Simulation summary

We ran HSE on a sheet of Ta2BSe2 and found that its work function φ is 5.29 eV.

We ran SevenNet-0 (machine-learned potential) on the antifluorite Li₂S (110) surface (16.1 Å film) and found that its surface energy γ is 0.44 J/m².

When a mercury-for-copper substitution (Hg_{Cu}) (site 2 of 2) in Cu₂I₃ (Cc) (1 in 12) is calculated with r²SCAN, the density of states within about 0.4 eV of the Fermi energy is 0.808 states/eV per atom.

We ran PET-OMat-S (machine-learned potential) on CsICl₆ (R3̄m) and found that its Voigt–Reuss–Hill shear modulus is 1.74 GPa, its aggregate Young's modulus Y (VRH) is 4.65 GPa, its elastic tensor component C11 is 5.57 GPa, its elastic tensor component C12 is 3.25 GPa, its elastic tensor component C13 is 3.16 GPa and its elastic tensor component C33 is 16.60 GPa.